DFT results

When the band of the rock of CH3 bonded to C (mixed with the rock of CH3 bonded to N; rock of CH2 bonded to C and N; the higher in wavenumber of 2 such; one mode per cell) at the reacting site after the step Hf(NEtMe)4 → Hf(NEtMe)3* + NEtMe* on bare Si(100), with buckled dimers (p(2×2)) (1.2 nm² cell) is calculated with r²SCAN+rVV10 (remark: the product may have lower forms), the proportion of the band due to the named motion is 24 %.
When the band of the torsion of OH2 bonded to La (mixed with the torsion of OH bonded to Si; one mode per cell) at the reacting site before the step La-O-H* + HfCl4 → La-O-HfCl3* + HCl (earlier: LaCp3 binds at O-H and loses Cp as CpH, then H2O replaces the grafted group's Cp with OH, releasing CpH (twice)) on α-cristobalite SiO2(101) with a single-silanol density of 4.9 nm⁻² (cell covering 1.6 square nanometres) is calculated with r²SCAN+rVV10 (remark: other bonds also changed, which the equation doesn't show; less sure, as it couples to atoms that were held), the proportion of the band due to the named motion is 52 %.